## amorphous InGaZnO4 of low density (5.24 g/cm³), O atom (bonded to 2 Ga and 1 Zn; 2.57 Å from the defect) at interstitial H (charge -1; as a hydroxyl; nearest metals Ga at 2.4 Å, Zn at 2.5 Å, Ga at 2.6 Å, Zn at 2.6 Å and Zn at 3.0 Å)
r²SCAN results
remark: not checked against measurements; a learned potential made the glass; metals trap two of the electrons, and in HSE06 such forms are almost never as stable as charge +1; includes a lasting rearrangement of the glass; without the cell's charged background, about 0.2 eV higher per unit of positive charge; with the core hole its sign may differ
initial-state O 1s core-level shift (CLS) from the mean O binding energy in the defect-free film: 0.28 eV
defect-induced initial-state shift in the O 1s binding energy of the same atom: 0.25 eV

## SiOCH model surface of methylated a-SiO2 (2.8 Si-CH3/nm², 1.4 OH/nm²), reaction O-H* + Ta(NtBu)(NMe2)3 → O-Ta(NtBu)(NMe2)2* + HNMe2 (Ta(NtBu)(NMe2)3 = (tert-butylimido)tris(dimethylamido)tantalum), 1.45 nm² surface unit cell, gas-phase pressure of 10 Pa
transition-state theory on HSE06-D3(BJ)//r²SCAN+rVV10 results
remark: r2SCAN+rVV10 missed its lab check on sticking probabilities; an upper limit; no saddle was found; one patch of a glass that a learned potential made; the slab may have a lower form
log10 of the net rate per site in s⁻¹ at 150 °C, for this reaction in the absence of competing ones: 4.1
log10 of the net rate per site in s⁻¹ at 250 °C, for this reaction in the absence of competing ones: 4.1
log10 of the net rate per site in s⁻¹ at 350 °C, for this reaction in the absence of competing ones: 4.0
log10 of the net rate per site in s⁻¹ at 450 °C, for this reaction in the absence of competing ones: 4.0